crystal  functional  remark  E_sheet + E_free atom − E_sheet+atom at the most stable site [eV]  lowest-energy-site energy with respect to an adatom on the pristine monolayer [eV]
single Fe atom on free-standing graphene with a six-atom vacancy (one ring removed) whose 6 edge atoms are substituted by N  rev-vdW-DF2 on r2SCAN+rVV10 geometries  the same calculation in r2SCAN+rVV10 missed its lab check  4.36  -3.82